First-principles data

[PBE] CoNbSi2 [Pmmm]: theoretical band gap = 0.00 eV
[PBEsol] InGaN₂ [No. 156], under uniaxial strain of -1.5% in the [112̄0] direction, other dimensions fixed (remark: without LO-TO splitting): top optical phonon = 658 cm-1
[PBE] K₄SnS₄ [No. 215], under biaxial strain of -1.5% in the (001) plane: theoretical smallest direct gap = 1.912 eV
[GLLB-SC] Ti₂GeO₆ [No. 21], under uniaxial strain of +2.4% in the [100] direction, other dimensions fixed: theoretical smallest direct gap = 6.192 eV
[PBEsol] MoNiSi4 [R-3m], at 2.5 GPa (remark: doubtful): density of states within about 0.2 eV of the Fermi level = 0.249 states/eV per atom
[PET-OMat-S (machine-learned potential)] Ru₂NiCu [No. 160]: shear modulus (Hill average) = 99.78 GPa, Young's modulus (Hill average) = 258.6 GPa, elastic constant C11 = 389.6 GPa, elastic constant C12 = 146.2 GPa, elastic constant C13 = 119.3 GPa, elastic constant C33 = 357.5 GPa
[PBE] In3Al2P5 [Imm2] (remark: doubtful: it includes the strain energy of another functional's geometry): energy of formation = -0.40 eV/atom
[PBE+D3(BJ)] MoSTe [R3m], +2.4% biaxial strain in the (0001) plane, other dimensions held: energy relative to the unstrained cell = 15.39 meV/atom, mean in-plane stress, positive in tension = 4.795 GPa
[PBE] Li₂TaNbO₆ [No. 5], (001) in-plane biaxial strain of +1.5%, no out-of-plane cell relaxation: hole mass (harmonic mean over directions) = 1.748 m_e, energy relative to the unstrained cell = 3.964 meV/atom, mean in-plane stress, positive in tension = 3.723 GPa
[PBEsol] Mn₂STe [No. 6], uniaxial [100] strain of -0.75% (remark: doubtful: the gap is so narrow that the bands may be inverted): hole mass (harmonic mean over directions) = 0.707 m_e
[PBEsol] SnSiC2 [P-4m2], -3% biaxial strain in the (110) plane: volume = 12.4 Å³/atom
[HSE06+D3(BJ)] Bi₂O₂Se [No. 139]: theoretical smallest direct gap = 2.235 eV